{"compound": "Ti6Rh7Al16", "space_group": "Fm-3m", "system": "neutral Ti vacancy, 29-atom cell, from the pure elements", "method": "r2SCAN", "energy of formation [eV]": 2.8}
{"compound": "SrPd2In", "space_group": "R-3m", "system": "neutral Sr interstitial, 32-atom cell, from the pure elements", "method": "PBEsol", "energy of formation [eV]": 0.9}
{"compound": "orthorhombic Ir2La7Te2", "space_group": "Imm2, No. 44", "system": "neutral Te(Ir) defect, 33-atom cell, chemical potentials of the pure elements", "method": "HSE06", "remark": "doubtful: it includes the strain energy of another functional's geometry", "energy of formation [eV]": -1.1}
{"compound": "In7AlP4As4", "space_group": "Cmm2", "system": "neutral P-on-As antisite (next to 4 In), 32-atom cell, from the pure elements", "method": "HSE06", "remark": "doubtful: it includes the strain energy of another functional's geometry", "energy of formation [eV]": 0.0}
{"compound": "trigonal Ni2Cu2Ca3As4", "space_group": "P-3m1, No. 164", "system": "neutral v(Ni) defect, 33-atom cell, chemical potentials of the pure elements", "method": "r2SCAN", "energy of formation [eV]": 1.3}
{"compound": "rhombohedral SnGe6Si", "space_group": "R3, No. 146", "system": "neutral Ge(Sn) defect, 32-atom cell, chemical potentials of the pure elements", "method": "vdW-DF-cx", "remark": "doubtful: it includes the strain energy of another functional's geometry", "energy of formation [eV]": -0.1}
{"compound": "orthorhombic La4As2TeS", "space_group": "Imma, No. 74", "system": "neutral v(La) defect (next to 3 As, 1 S and 2 Te), 32-atom cell, chemical potentials of the pure elements", "method": "HSE06", "remark": "doubtful: it includes the strain energy of another functional's geometry", "energy of formation [eV]": 3.3}
{"compound": "CaPdIn5", "space_group": "P4/mmm", "system": "neutral N interstitial, 28-atom cell, from the pure elements", "method": "vdW-DF2", "remark": "doubtful: it includes the strain energy of another functional's geometry", "energy of formation [eV]": 0.8}